Calculated properties

Crystal  Case  Method  Remark  Result
S substituting for Si at the coincidence interface of C54 TiSi2(001) with Ti-terminated TiN(111)  one solute atom per 1.38 nm², matched at 7:19 surface cells, rotated by 4.2°, TiN strained by -3.1% and -3.6%, with a the shortest axis and c the longest  r²SCAN  this method missed its lab check; an idealized interface, with no sites tried inside the TiN; may not be fully relaxed; the host has moments that may be an artifact; the interface was relaxed in a higher electronic state; the conductor would break within itself first  Rice-Wang change in work of separation per solute atom, solute on the TiN fracture surface (negative if embrittling) -1.58 eV; ΔW_sep (solute on the TiN fracture surface) -0.18 J m-2
Al-site Si at the coincidence interface of NiAl(110) on O-terminated α-quartz SiO2(0001)  one solute atom per 1.74 nm², with SiO2 strained 2.9% and 0.8% to fit a 15:8 surface-cell match at 30° rotation  RPBE  the same calculation in r2SCAN missed its lab check; an idealized interface, with no sites tried inside the SiO2; the partner has distorted; the conductor would break within itself first; the fracture surfaces are metastable; the bare oxygen-rich face may have a lower form  Rice-Wang change in work of separation per solute atom, solute on the NiAl fracture surface (negative if embrittling) 0.01 eV
interstitial B at the Σ7 (321)[-111] symmetric tilt grain boundary in CsCl-type RuAl  1 solute atom per 1.00 nm²  PBEsol  not checked against measurements  change in Griffith work of interfacial separation per solute atom (Rice-Wang, negative if embrittling), solute at the energetically preferred site on either fracture surface -0.24 eV
B substituting for Si at the coincidence interface of Si-terminated CoSi2(111) with Ta-terminated WC-type TaN(0001)  one solute atom per 0.86 nm², matched at 7:12 surface cells, rotated by 10.9°, TaN strained by -2.2% and -2.2%  PBEsol  the same calculation in r2SCAN missed its lab check; an idealized interface, with no sites tried inside the TaN; the conductor would break within itself first  Rice-Wang change in work of separation per solute atom, solute on the CoSi2 fracture surface (negative if embrittling) 1.14 eV